DFT results

Crystal  Space group  Functional  Remark  Highest-frequency Γ mode without LO–TO splitting [cm⁻¹]
Hg4SSe2Te  R3m  DFT (r2SCAN)  without LO-TO splitting  241
CsPbBr3  R-3c  hybrid DFT (HSE06)  without LO-TO splitting  154